Calculated properties

1. α-Ga2O3 (R-3c) with Sn on 1.56% of the Ga sites (6.5×10²⁰ cm⁻³), periodic array of neutral dopants, at the undoped r2SCAN lattice: r²SCAN (remark: the same calculation in HSE06 missed its lab check) SOC-induced change in the optical effective mass (undoped host, rigid-band approximation, same electron concentration) 0.0 %
2. SiGe (F-43m) with Zn replacing 1.56% of the Si atoms (3.7×10²⁰ cm⁻³), ordered alloy, periodically repeated neutral dopants, lattice constants fixed at the undoped r2SCAN values: r²SCAN (remark: the same calculation in HSE06 missed its lab check) Δm*_opt/m*_opt due to SOC (undoped host, rigid bands, same p) 8 %